A surface O atom (bonded to 2 Si, and to Al of the adsorbate; 1.5 Å below the adsorbate-free surface's top heavy atom) beside intact adsorbed AlMe3 on a-SiO2 (4.1 Si-CH3/nm²) (adsorption density 0.69 nm⁻²) was studied in r2SCAN on r2SCAN+rVV10 geometries (remark: one small patch, and a learned potential made the glass; at best metastable, as a reacted form is lower), where its ground-state QTAIM charge of O equals -1.66 e and its q_Bader(O) with the core hole (hole charge included) equals -0.95 e.

Interstitial H neighboring a N atom occupying an O lattice site in hafnon (hafnium silicate) (charge 0, atom: O with 1 Si at 1.63 Å and 2 Hf at 2.14 to 2.29 Å, 2.1 Å from the defect) was studied in r2SCAN, where its O Bader charge q (ground state) equals -1.49 e and its defect-induced change in the Bader charge on oxygen equals -0.01 e.

Within r2SCAN, a missing O atom neighboring Zn on the Ga site in monoclinic IGZO in P2/m (net charge +1, row-wise ordering of Ga and Zn, O lattice site surrounded by 2 Ga (d = 1.88–2.15 Å) and 2 Zn (d = 1.97 Å)) is found to have a q_Bader(O) for one atom 3.1 Å from the defect center of -1.29 e, a q_Bader(O) for one atom 3.2 Å from the defect center of -1.29 e, a q_Bader(Zn) for one atom 3.3 Å from the defect center of 1.34 e, a q_Bader(Zn) for one atom 3.4 Å from the defect center of 1.34 e, an average partial charge from Bader analysis of 2 oxygen atoms 3.4 Å away from the defect center of -1.27 e and an average partial charge from Bader analysis of 2 zinc atoms 4.1 Å away from the defect center of 1.32 e.

A missing O atom neighboring a Mg atom occupying an Al lattice site in alpha-alumina in R-3c (q = +1) was studied in r2SCAN, where its average partial charge from Bader analysis of 3 oxygen atoms 2.9 Å away from the defect center equals -1.67 e, its q_Bader(Al) for one atom 2.9 Å from the defect center equals 2.48 e, its q_Bader(O) for one atom 3.0 Å from the defect center equals -1.67 e, its q_Bader(Al) for one atom 3.1 Å from the defect center equals 2.51 e, its q_Bader(O) for one atom 3.3 Å from the defect center equals -1.68 e and its q_Bader(O) for one atom 3.4 Å from the defect center equals -1.68 e.

Au on Hf's site in HfZrO4 in Pc (polar orthorhombic phase, Hf and Zr in alternate (001) planes, charge -3, atom: O with 1 Au at 2.02 Å, 2 Zr at 2.05 to 2.50 Å, 1 Hf at 2.19 Å and 2 O at 2.44 to 2.48 Å, 2.0 Å from the defect) was studied in r2SCAN, where its O Bader charge q (ground state) equals -1.20 e and its defect-induced change in the Bader charge on oxygen equals 0.12 e.

O interstitial migration in tetragonal TiAlN2 in I41/amd (resting state: O_N + kicked-out N, values at the highest TS for 3D diffusion, O coordination: 1 N + 1 Al, off-lattice host N) was studied in r2SCAN, where its QTAIM atomic charge q(O) equals -1.08 e and its oxygen atomic volume V from Bader partitioning equals 8.1 Å3.

Within r2SCAN, Ca on Ga's site in beta-Ga2O3 in C2/m (charge -1, on the Ga site with 6 O at 1.94 to 2.07 Å) is found to have an average partial charge from Bader analysis of 3 oxygen atoms 2.2 Å away from the defect center of -1.33 e, an average partial charge from Bader analysis of 3 oxygen atoms 2.3 Å away from the defect center of -1.32 e, an average partial charge from Bader analysis of 2 gallium atoms 3.1 Å away from the defect center of 2.00 e, an average partial charge from Bader analysis of 2 gallium atoms 3.2 Å away from the defect center of 2.00 e, a q_Bader(O) for one atom 3.2 Å from the defect center of -1.30 e and an average partial charge from Bader analysis of 3 gallium atoms 3.3 Å away from the defect center of 1.90 e.

An added O atom (bonded to 5 Ti at 2.08 to 2.20 Å; 2.3 Å into the electrode from the electrode's outer plane) at interstitial O (2.3 Å into the electrode from the electrode's outer plane) in a stack of amorphous HfO2 between TiN(001) electrodes with 5.2 more O per nm² was studied in r2SCAN (remark: one small model of the interface; the stack has a lower, rebuilt form; includes a wider rearrangement of the stack), where its ground-state QTAIM charge of O equals -1.41 e.

Within r2SCAN on r2SCAN+rVV10 geometries, a surface O atom (bonded to Hf, and to O of the adsorbate; 0.7 Å above the adsorbate-free surface's top heavy atom) beside reacted O3 (split into O2 (on Hf) and O (on Hf and O)) on clean m-HfO2(001) (adsorption density 0.95 nm⁻²) (remark: the surface is metastable, as it has a lower form; other products may be lower; less sure, as electrons probably drifted into a level that the hole pulls down) is found to have a q_Bader(O) with the core hole (hole charge included) of -0.23 e.

Within r2SCAN on r2SCAN+rVV10 geometries, an O atom (bonded to S, and to Si of the surface) of intact adsorbed SOCl2 on p(2×2) asymmetric-dimer reconstruction of clean Si(100) (adsorption density 0.85 nm⁻²) (remark: at best metastable, as a reacted form is lower; a bond of the surface opens; less sure, as electrons probably drifted into a level that the hole pulls down) is found to have a q_Bader(O) with the core hole (hole charge included) of -0.84 e and a Bader electrons gained by the adsorbate upon core-hole creation (overestimates the charge transfer) of 0.42.

A S atom occupying an O lattice site in monoclinic zirconia in P21/c (q = +2, 3-fold coordinated O site, host O–Zr bond lengths 2.05–2.16 Å) was studied in r2SCAN, where its q_Bader(O) for one atom 2.1 Å from the defect center equals -1.19 e, its average partial charge from Bader analysis of 2 zirconium atoms 2.3 Å away from the defect center equals 2.57 e, its Bader charge of one O atom 2.7 Å from the defect center (lower value of the 2 types at that distance) equals -1.37 e, its Bader charge on a single O atom at 2.7 Å from the defect centre, the higher of 2 distinct values there equals -1.27 e, its average partial charge from Bader analysis of 3 oxygen atoms 2.8 Å away from the defect center equals -1.32 e and its q_Bader(Zr) for one atom 2.8 Å from the defect center equals 2.63 e.

Within r2SCAN on r2SCAN+rVV10 geometries, an O atom (in O3Ru; bonded to Ru; one of 2 alike) of reacted RuO4 (split into O3Ru (on Ge and Si) and O (on Si)) on (100)-oriented Si0.5Ge0.5 in the 2×1 dimer reconstruction with one chemisorbed H at every dimer atom (adsorption density 0.82 nm⁻²) (remark: one random arrangement of the alloy; other products may be lower) is found to have a ground-state QTAIM charge of O of -0.70 e.